the reaction MoCp(CO)2(NO)* + O* → MoCp(CO)(NO)* + CO2* on Mo(110) precovered with 11.4 O per nm² (cell cross-section 1.75 nm^2) was studied in RPBE//rev-vdW-DF2 (remark: the layer rearranges into a higher form than its reference, and a lower one may exist; the layer rearranges into a lower form than its reference; the layer has a lower arrangement that the search missed), where its energy barrier measured from the isolated adsorbed reactants equals 1.60 eV. the surface reaction BH3(ads) + Cl(ads) → BH2(ads) + HCl(ads) on Ir(111) bearing 7.8 preadsorbed Cl per nm² (cell cross-section 1.03 nm^2) was studied in r2SCAN+rVV10//rev-vdW-DF2 (remark: the same calculation in rev-vdW-DF2 missed its lab check on clean surfaces' barriers; the layer rearranges into a higher form than its reference, and a lower one may exist; the search may have missed a lower arrangement of the layer; further bonds break past the saddle), where its energy barrier measured from the isolated adsorbed reactants equals 1.02 eV. Within rev-vdW-DF2, the surface step H2O* + I* → HI* + OH* on the Al/Cu-terminated (101) surface of θ-CuAl2 (remark: this method missed its lab check) is found to have an energy barrier measured from the isolated adsorbed reactants of 0.83 eV. the PtF6 + B → PtF5 + BF reaction with all species adsorbed on Pt(111) was studied in r2SCAN+rVV10//rev-vdW-DF2 (remark: the same calculation in rev-vdW-DF2 missed its lab check), where its energy barrier measured from the isolated adsorbed reactants equals 0.51 eV. Within RPBE//rev-vdW-DF2, the elementary step Al(N(CH3)2)2* + ZrI4* → Al(N(CH3)2)2I* + ZrI3* over the Al-terminated D023 ZrAl3(110) slab is found to have an energy barrier measured from the isolated adsorbed reactants of 0.60 eV. Within optB88-vdW//rev-vdW-DF2, the reaction Cu(dmap)2* + H* → Cu(dmap)* + Hdmap* on Al/Cu-terminated η2-CuAl(001) (axes b < c < a) (Hdmap: 1-dimethylamino-2-propanol, dmap: 1-dimethylamino-2-propoxide) (remark: the same calculation in rev-vdW-DF2 missed its lab check) is found to have an energy barrier measured from the isolated adsorbed reactants of 2.07 eV. the reaction of adsorbed cyclo[C(CHCH2)CH(O)CHCHCH] with adsorbed O to adsorbed cyclo[C(CHCH)CH(O)CHCHCH] and OH on Rh(100) was studied in RPBE//rev-vdW-DF2, where its energy barrier measured from the isolated adsorbed reactants equals 1.53 eV. Within r2SCAN+rVV10//rev-vdW-DF2, the reaction RuCl2(CO)3* + Zn* → RuCl(CO)3* + ZnCl* on Ru(0001) precovered with 15.7 Zn per nm² (1.59 nm² cell) (remark: the same calculation in rev-vdW-DF2 missed its lab check on clean surfaces' barriers; it may split as it lands) is found to have an energy barrier measured from the isolated adsorbed reactants of 0.02 eV.